Relaxed structures from a DFT study of these cases:
- O on C's site with added H near the interface of nitrided SiO2 on the polar faces of 4H-SiC
- O on C's site near the interface of nitrided SiO2 on the polar faces of 4H-SiC

They can include metastable forms and reference structures, such as a clean host or a free molecule. Learned potentials proposed many of the starting structures, and made any amorphous part.

A periodic cell (C82H4N13O63Si122, charge -1), relaxed in HSE06:
284
Lattice="11.0972 0 0 -0.4268 11.089 0 -0.4669 -0.38 26.8402" pbc="T T T"
C 8.003 0.703 0.553
C 2.045 2.062 0.726
C 3.302 7.292 0.701
C 0.219 7.945 0.691
C 10.144 2.941 0.815
C 6.35 6.519 0.761
N 5.023 1.38 0.939
C 1.229 5.059 0.88
N 8.391 8.785 0.899
N 5.421 9.566 0.88
N 10.559 10.97 0.912
N 7.112 3.613 0.984
N 4.21 4.286 0.989
N 9.264 5.825 1.022
N 2.466 10.249 0.954
Si 9.746 1.134 1.324
Si 5.042 7.855 1.301
Si 2.006 8.55 1.345
Si 10.062 9.287 1.313
Si 7.121 10.006 1.267
Si 1.593 0.323 1.375
Si 6.698 1.908 1.365
Si 3.777 2.591 1.381
Si 0.78 3.333 1.444
Si 2.961 5.517 1.442
Si 8.062 7.077 1.418
Si 4.155 10.76 1.378
Si 8.791 4.139 1.452
Si 5.858 4.78 1.454
Si -0.146 6.25 1.486
C 9.701 1.135 3.221
C 6.729 1.863 3.246
C 5.011 7.773 3.205
C 2.008 8.496 3.234
C 10.143 9.238 3.218
C 7.15 10.029 3.184
C 1.595 0.378 3.256
C 3.729 2.593 3.268
C 0.762 3.333 3.305
C 8.848 4.091 3.312
C 5.872 4.829 3.314
C 2.898 5.565 3.303
C -0.104 6.288 3.33
C 7.995 7.057 3.287
C 4.161 10.736 3.256
Si 6.304 0.145 3.871
Si 3.302 0.872 3.898
Si 0.318 1.602 3.897
Si 8.426 2.356 3.9
Si 5.441 3.091 3.911
Si 2.469 3.83 3.926
Si 10.564 4.561 3.939
Si 7.572 5.33 3.937
Si 4.599 6.063 3.917
Si 1.607 6.786 3.919
Si 9.705 7.539 3.919
Si 6.717 8.299 3.868
Si 3.727 9.004 3.866
Si 0.739 9.739 3.883
Si 8.857 10.488 3.852
C 8.859 10.482 5.749
C 6.317 0.146 5.752
C 3.308 0.874 5.783
C 0.321 1.599 5.784
C 8.434 2.356 5.785
C 5.444 3.093 5.795
C 2.461 3.833 5.802
C 10.567 4.568 5.812
C 7.571 5.326 5.811
C 4.594 6.063 5.795
C 1.605 6.789 5.8
C 9.705 7.538 5.799
C 6.715 8.285 5.767
C 3.733 9.004 5.759
C 0.746 9.734 5.774
Si 1.603 0.363 6.41
Si 9.708 1.111 6.401
Si 6.729 1.865 6.412
Si 3.736 2.6 6.424
Si 0.752 3.326 6.42
Si 8.85 4.089 6.419
Si 5.863 4.825 6.434
Si 2.891 5.562 6.427
Si -0.11 6.304 6.425
Si 7.996 7.052 6.43
Si 5.014 7.785 6.415
Si 2.029 8.509 6.417
Si 10.135 9.262 6.417
Si 7.155 10.002 6.399
Si 4.189 10.738 6.362
C 4.218 10.745 8.215
C 1.62 0.338 8.304
C 9.708 1.107 8.273
C 6.728 1.875 8.294
C 3.731 2.602 8.302
C 0.749 3.316 8.29
C 8.841 4.099 8.284
C 5.851 4.823 8.314
C 2.887 5.562 8.295
C -0.111 6.314 8.291
C 7.997 7.047 8.315
C 5.011 7.778 8.294
C 2.034 8.516 8.309
C 10.135 9.27 8.301
C 7.158 9.999 8.286
Si 2.548 10.228 8.839
Si 7.998 0.636 8.93
Si 5.018 1.377 8.913
Si 2.038 2.054 8.925
Si 10.1 2.842 8.875
Si 7.142 3.605 8.939
Si 1.173 5.078 8.895
Si 6.284 6.548 8.95
Si 8.433 8.774 8.943
Si 5.456 9.494 8.918
Si -0.104 -0.103 8.959
Si 4.142 4.328 8.976
Si 9.289 5.813 8.959
Si 3.306 7.281 8.961
Si 0.311 8.04 8.955
O 2.927 10.217 10.432
C 10.062 2.845 10.721
C 1.152 5.049 10.733
C 7.95 0.648 10.821
C 4.989 1.374 10.806
C 2.018 2.003 10.798
C 7.128 3.61 10.827
C 9.288 5.809 10.849
C 6.277 6.543 10.839
C 3.329 7.247 10.831
C 0.224 8.058 10.818
C 8.418 8.782 10.832
C 5.464 9.475 10.821
C 10.886 -0.057 10.855
C 4.118 4.314 10.873
Si 0.71 3.316 11.175
Si 9.639 1.177 11.443
Si 6.676 1.894 11.424
Si 8.855 4.09 11.44
Si 7.999 7.044 11.435
Si 7.133 10.001 11.443
Si 4.207 10.721 11.361
Si 3.681 2.588 11.47
Si 5.834 4.823 11.476
Si 2.768 5.57 11.546
Si -0.037 6.289 11.544
Si 4.986 7.754 11.48
Si 10.11 9.298 11.479
Si 1.364 0.461 11.725
Si 1.817 7.865 11.736
H 1.565 10.244 11.758
C 0.687 3.338 12.905
C 9.667 1.197 13.345
C 6.632 1.897 13.291
C 7.969 7.076 13.303
C 7.072 10.024 13.325
C 4.045 10.713 13.264
C 3.646 2.611 13.376
C 8.861 4.06 13.357
C 5.879 4.84 13.394
C 4.935 7.73 13.405
C 10.083 9.33 13.397
C 2.817 5.474 13.491
C -0.199 6.255 13.499
C 1.921 8.513 13.462
C 1.468 0.506 13.668
Si 6.194 0.171 13.894
Si 8.347 2.375 13.918
Si 2.17 3.744 13.915
Si 10.671 4.418 13.915
Si 7.635 5.348 13.922
Si 3.639 8.988 13.918
Si 8.763 10.571 13.94
Si 3.266 0.903 14.001
Si 0.271 1.903 13.993
Si 5.375 3.139 13.979
Si 9.644 7.592 13.972
Si 6.664 8.277 13.955
Si 4.53 5.963 14.069
Si 1.527 6.721 14.062
Si 0.674 9.774 14.119
C 0.656 3.371 15.226
H 6.682 8.286 15.435
O 7.925 5.472 15.54
N 6.245 0.407 15.646
O 3.615 0.956 15.617
O 8.319 2.2 15.56
O 3.479 8.947 15.554
O 8.506 10.747 15.576
N 5.337 3.11 15.745
O 4.581 5.709 15.72
N 9.477 7.795 15.69
N 1.601 6.777 15.887
N 0.715 9.422 15.855
Si 7.863 0.753 16.16
Si 5.021 1.469 16.267
H 0.631 3.366 16.313
Si 2.117 8.415 16.273
Si 8.959 6.335 16.435
Si 5.002 4.501 16.733
O 10.314 5.456 16.745
Si -0.633 8.768 16.721
Si 0.582 6.26 17.189
O 7.845 0.855 17.744
O 6.112 5.148 17.742
O 3.908 3.936 17.84
O 8.183 6.783 17.755
O -0.005 7.678 17.76
O 2.572 8.422 17.812
O 9.755 9.699 17.843
O 4.877 1.514 17.889
Si 6.853 6.34 18.532
O 1.133 5.652 18.621
Si 3.978 2.583 18.736
O 5.921 7.654 18.719
O 0.252 0.676 18.838
O 2.494 1.989 18.947
Si 7.586 0.377 19.248
Si 9.989 10.489 19.219
Si 2.439 8.855 19.338
O 6.005 10.325 19.322
O 2.035 10.42 19.364
Si 1.702 0.746 19.556
Si 5.5 8.831 19.745
O 8.973 -0.226 19.768
O 7.426 5.817 19.946
Si 0.663 6.383 20.022
O 3.912 8.787 19.991
O 7.375 1.723 20.117
O 10.125 6.21 20.136
O 1.407 7.845 20.092
O 4.593 2.768 20.214
O -0.407 9.845 20.573
Si 8.792 5.503 20.748
O 8.905 3.872 20.836
O 1.417 0.883 21.161
O 6.179 8.461 21.158
Si 7.89 2.697 21.311
O 1.177 5.673 21.395
Si 5.11 2.604 21.729
Si 0.2 10.707 21.827
O 6.525 3.382 21.872
O 5.437 1.075 22.174
O 8.569 6.082 22.232
O 7.631 10.39 22.154
O 8.608 1.825 22.477
Si 6.614 9.199 22.506
O 3.979 3.118 22.746
O 10.526 0.094 22.777
O 1.25 9.941 22.799
Si 8.962 0.331 22.991
Si 1.286 5.782 22.995
O 5.353 9.827 23.288
O 7.343 8.134 23.429
O 1.833 4.371 23.527
Si 7.735 6.585 23.495
O 2.338 6.915 23.455
Si 5.295 0.246 23.555
O 6.402 5.689 23.688
O -0.094 6.119 23.753
O 3.734 0.213 23.883
Si 3.182 3.664 24.027
Si 2.035 10.366 24.157
O 8.609 0.017 24.556
O 4.585 7.316 24.67
O 6.145 0.887 24.796
O 4.193 4.684 24.769
Si 5.29 5.863 24.834
O 8.643 6.531 24.811
Si 2.991 7.524 24.79
O 2.557 9.055 24.916
O 1.52 0.143 25.133
O 2.65 2.543 25.063
Si 10.13 6.05 25.112
O -0.038 2.17 25.228
O 8.293 2.364 25.36
Si 7.611 0.87 25.522
O 9.988 4.471 25.482
Si 1.437 1.661 25.693
Si 9.749 2.913 25.843
O 2.555 6.72 26.136
O -0.289 7.141 26.138
O 6.103 5.876 26.219
H 0.8 4.684 26.632

A periodic cell (C82H4N13O63Si122, charge +2, net moment 1 μB), relaxed in HSE06:
284
Lattice="11.0972 0 0 -0.4268 11.089 0 -0.4669 -0.38 26.8402" pbc="T T T"
C 7.991 0.716 0.551
C 2.034 2.077 0.722
C 3.292 7.305 0.69
C 0.209 7.96 0.68
C 10.134 2.955 0.81
C 6.344 6.531 0.752
N 5.012 1.395 0.937
C 1.22 5.075 0.874
N 8.377 8.8 0.897
N 5.41 9.581 0.878
N 10.546 10.986 0.909
N 7.102 3.625 0.989
N 4.201 4.3 0.988
N 9.251 5.838 1.024
N 2.454 10.266 0.953
Si 7.108 10.022 1.25
Si 9.732 1.15 1.306
Si 5.033 7.867 1.277
Si 1.996 8.564 1.323
Si 10.049 9.302 1.29
Si 1.581 0.341 1.354
Si 6.688 1.919 1.351
Si 3.764 2.606 1.362
Si 0.77 3.348 1.426
Si 8.781 4.151 1.437
Si 5.848 4.794 1.44
Si 2.953 5.531 1.425
Si 8.051 7.091 1.404
Si 4.144 10.775 1.358
Si -0.158 6.264 1.466
C 1.581 0.397 3.249
C 9.685 1.15 3.215
C 6.716 1.875 3.246
C 5.001 7.785 3.197
C 1.997 8.51 3.226
C 10.127 9.253 3.209
C 7.134 10.042 3.183
C 4.149 10.751 3.248
C 3.718 2.61 3.264
C 0.75 3.353 3.299
C 8.836 4.104 3.312
C 5.861 4.844 3.314
C 2.889 5.577 3.298
C -0.119 6.302 3.322
C 7.983 7.072 3.286
Si 3.72 9.02 3.837
Si 0.724 9.755 3.847
Si 8.84 10.504 3.83
Si 6.288 0.158 3.858
Si 3.292 0.888 3.873
Si 0.298 1.625 3.867
Si 8.411 2.369 3.885
Si 5.431 3.104 3.894
Si 2.458 3.844 3.908
Si 10.552 4.577 3.92
Si 7.561 5.344 3.92
Si 4.587 6.078 3.9
Si 1.594 6.795 3.887
Si 9.693 7.553 3.896
Si 6.704 8.313 3.851
C 3.727 9.019 5.746
C 0.728 9.753 5.749
C 8.836 10.5 5.744
C 6.295 0.157 5.76
C 3.296 0.892 5.773
C 0.293 1.633 5.762
C 8.415 2.369 5.79
C 5.435 3.108 5.794
C 2.451 3.848 5.805
C 10.553 4.588 5.815
C 7.56 5.34 5.811
C 4.582 6.077 5.8
C 1.589 6.794 5.779
C 9.691 7.554 5.794
C 6.701 8.296 5.773
Si 1.577 0.396 6.338
Si 2.02 8.521 6.338
Si 4.163 10.749 6.349
Si 9.691 1.127 6.376
Si 6.711 1.874 6.401
Si 3.732 2.614 6.398
Si 0.739 3.35 6.397
Si 8.836 4.1 6.399
Si 5.854 4.838 6.412
Si 2.876 5.577 6.403
Si -0.123 6.324 6.395
Si 7.983 7.064 6.407
Si 5 7.8 6.398
Si 10.115 9.284 6.37
Si 7.133 10.014 6.387
C 1.567 0.404 8.222
C 2.022 8.508 8.225
C 4.185 10.756 8.248
C 9.692 1.119 8.274
C 6.71 1.875 8.309
C 3.735 2.615 8.298
C 0.737 3.351 8.305
C 8.832 4.106 8.288
C 5.847 4.836 8.315
C 2.873 5.579 8.308
C -0.124 6.35 8.306
C 7.987 7.057 8.322
C 4.994 7.795 8.309
C 10.112 9.3 8.275
C 7.13 10.007 8.301
Si 2.45 10.256 8.654
Si 0.315 8.106 8.837
Si -0.106 -0.082 8.908
Si 7.99 0.639 8.922
Si 5.002 1.376 8.918
Si 2.04 2.084 8.871
Si 10.091 2.848 8.857
Si 7.129 3.605 8.924
Si 4.143 4.342 8.942
Si 1.157 5.111 8.881
Si 9.277 5.82 8.921
Si 6.272 6.56 8.936
Si 3.287 7.305 8.927
Si 8.414 8.786 8.921
Si 5.419 9.514 8.924
C 10.082 2.826 10.718
C -0.064 -0.107 10.845
C 7.994 0.63 10.832
C 4.967 1.353 10.838
C 2.066 2.019 10.759
C 7.115 3.59 10.831
C 1.161 5.082 10.772
C 6.269 6.553 10.843
H 0.575 7.157 10.783
C 0.392 8.249 10.758
C 8.412 8.778 10.831
C 5.372 9.501 10.849
C 4.133 4.348 10.863
C 9.255 5.785 10.851
C 3.262 7.33 10.862
Si 0.734 3.281 11.153
O 2.445 10.276 11.329
Si 9.713 1.138 11.444
Si 6.698 1.863 11.45
Si 3.707 2.616 11.479
Si 8.831 4.018 11.45
Si 5.857 4.83 11.488
Si 2.841 5.56 11.513
Si 7.976 7.054 11.451
Si 4.989 7.757 11.507
Si 10.092 9.296 11.492
Si 7.112 10.007 11.461
Si 1.557 0.436 11.604
Si 2.041 8.544 11.568
Si 4.2 10.762 11.55
Si -0.223 5.913 11.679
C 0.72 3.324 12.884
C 9.726 1.162 13.34
C 6.677 1.88 13.317
C 7.992 7.056 13.308
C 7.105 10.007 13.346
C 3.684 2.615 13.384
C 8.893 4.036 13.371
C 5.901 4.832 13.398
C 2.817 5.504 13.439
C 4.963 7.721 13.426
C 1.961 8.479 13.405
C 10.114 9.303 13.389
C 4.149 10.716 13.401
C 1.587 0.42 13.535
C -0.144 6.227 13.507
Si 0.344 1.832 13.925
Si 8.396 2.343 13.941
Si 2.207 3.732 13.896
Si 7.655 5.328 13.94
Si 6.27 0.167 13.988
Si 5.423 3.131 14.014
Si -0.395 4.337 13.974
Si 9.652 7.589 13.987
Si 6.695 8.263 13.986
Si 3.693 8.977 13.976
Si 8.795 10.549 13.96
Si 3.342 0.902 14.05
Si 4.553 5.956 14.076
Si 1.574 6.721 14.128
Si 0.706 9.737 14.112
C 0.739 3.278 15.208
O 7.967 5.455 15.539
H 6.706 8.262 15.463
O 8.402 2.182 15.571
O 3.474 8.941 15.581
O 8.551 10.736 15.584
N 6.312 0.421 15.713
O 3.651 0.984 15.657
O 4.54 5.668 15.701
N 9.493 7.786 15.682
N 5.385 3.113 15.762
N 0.727 9.422 15.834
N 1.63 6.795 15.88
Si 7.934 0.754 16.225
Si 5.072 1.482 16.327
H 0.726 3.247 16.295
Si 2.121 8.437 16.332
Si 8.988 6.322 16.452
O 10.367 5.447 16.676
Si -0.634 8.782 16.727
Si 5.016 4.502 16.761
Si 0.606 6.253 17.207
O 6.13 5.194 17.71
O 0.02 7.68 17.725
O 7.927 0.873 17.792
O 3.922 3.931 17.842
O 8.225 6.773 17.761
O 2.577 8.423 17.845
O 9.771 9.706 17.842
O 4.922 1.536 17.93
O 1.153 5.654 18.619
Si 6.879 6.357 18.55
O 5.967 7.683 18.704
O 0.289 0.658 18.828
Si 3.998 2.596 18.782
O 2.522 1.982 18.957
Si 10.02 10.486 19.241
Si 7.624 0.384 19.302
O 6.031 10.343 19.319
Si 2.467 8.858 19.389
O 2.074 10.422 19.383
Si 1.725 0.743 19.581
O 9.005 -0.248 19.794
Si 5.54 8.845 19.757
O 7.448 5.807 19.941
O 3.95 8.775 19.995
O 7.415 1.734 20.149
O 10.146 6.206 20.124
Si 0.683 6.37 20.052
O 1.425 7.833 20.095
O 4.619 2.814 20.237
O -0.365 9.83 20.572
Si 8.812 5.512 20.768
O 8.929 3.887 20.865
O 1.421 0.881 21.173
O 6.228 8.467 21.154
Si 7.919 2.711 21.353
O 1.199 5.655 21.406
Si 5.13 2.626 21.76
Si 0.216 10.696 21.844
O 6.55 3.392 21.902
O 5.437 1.086 22.172
O 8.577 6.131 22.227
O 7.613 10.428 22.167
O 8.647 1.842 22.508
Si 6.618 9.216 22.515
O 10.531 0.068 22.779
O 3.991 3.136 22.763
O 1.269 9.933 22.805
Si 8.976 0.337 23.01
Si 1.301 5.784 23.011
O 5.33 9.825 23.264
O 7.351 8.165 23.449
Si 5.288 0.247 23.547
Si 7.736 6.614 23.498
O 2.351 6.926 23.453
O 1.84 4.378 23.556
O 6.404 5.716 23.68
O -0.088 6.13 23.747
O 3.732 0.225 23.89
Si 3.194 3.675 24.047
Si 2.041 10.37 24.168
O 8.627 0.024 24.576
O 4.59 7.329 24.701
O 6.146 0.88 24.789
O 4.204 4.694 24.79
Si 5.299 5.875 24.833
O 8.644 6.543 24.813
Si 2.995 7.535 24.791
O 2.56 9.063 24.937
O 1.516 0.148 25.137
O 2.659 2.551 25.081
Si 10.13 6.062 25.099
O -0.044 2.18 25.224
O 8.28 2.378 25.363
Si 7.608 0.88 25.511
O 9.987 4.486 25.487
Si 1.433 1.671 25.68
Si 9.742 2.927 25.827
O 2.541 6.722 26.132
O -0.291 7.151 26.135
O 6.121 5.879 26.22
H 0.792 4.701 26.625
